r2SCAN predicts that flat, uncovered fcc-Cu(211) surface without adsorbates (primitive surface cell) has a relaxation of the top interlayer spacing (negative if it contracts) of -13.1 %.

r2SCAN gives Si-terminated fluorite CoSi2(100) with a flat, clean surface (primitive surface cell) (remark: the bare face reconstructs in a wider cell) a relaxation of the top interlayer spacing (negative if it contracts) of -2.8 %.